Simulation summary

formula & system & functional & remark & log10 of the total one-step unimolecular decomposition rate in s⁻¹ (100 °C) & log10 of the total one-step unimolecular decomposition rate in s⁻¹ (200 °C) & log10 of the total one-step unimolecular decomposition rate in s⁻¹ (300 °C) & log10 of the total one-step unimolecular decomposition rate in s⁻¹ (400 °C) & temperature at which the total one-step unimolecular decomposition rate reaches 0.01 s⁻¹ [°C] \\
\hline
gaseous CH3CH2NH2 & 10 Pa mixed with 100 Pa of N$_2$ & unimolecular rate theory on r2SCAN-D4//PBE0-D3(BJ) & the same calculation in ωB97M-V missed its lab check on main-group rates & -24.5 & -15.6 & -9.9 & -6.0 & 555 \\